Formula; Space group; System; Functional; Remark; Calculated band gap [eV]; experiment
B2NP; #156; -; DFT (PBE); -; 0.27; -
CaCdZn; #46; -1.5% biaxial strain in the (001) plane; DFT (PBE); -; 0.00; -
ScInGaN3; Cm; +1.6% biaxial strain in the (100) plane; DFT (PBE); -; 1.42; -
MnCoSeTe; -; atomically thin sheet; DFT (PBE); doubtful; 0.00; -
Cd2AsPTe6; Cm; +0.75% uniaxial strain along [010]; PBE+D3(BJ); -; 0.00; -
NiO; P4/nmm; -; LDA+U; -; 1.91; NiO (NaCl type, Fm-3m): band gap = 4.0 eV
alpha-TiNBr; Pmmn; -; HSEsol; -; 1.48; -
Nb3B4; #71; -3% biaxial strain in the (001) plane; DFT (PBE); -; 0.00; unstrained Nb3B4 (Immm): band gap = 0 eV (metallic, no gap)
TlGeI3; #160; +1.6% uniaxial strain along [0001], other dimensions held; GLLB-SC; -; 1.71; -
In2Te5; #87; -; PBEsol0; doubtful: the k-points may have missed a band edge, or a crossing of bands; 1.88; -
perovskite-type RbNbO3; #38; -1.5% biaxial strain in the (001) plane; GW (G0W0 from PBE); -; 3.53; -
SnSe2; -; atomically thin sheet, on the lattice of SnS2; hybrid DFT (HSE06); -; 1.19; -